Task: estimate the vdW-DF-C09 result for zinc-blende MgSe (space group F-43m, cubic) (+1.6% (001) biaxial strain).
Answer: E(ε) − E(0) 1.846 meV per atom and direction-averaged in-plane stress σ_ip (positive for tension) 0.669 GPa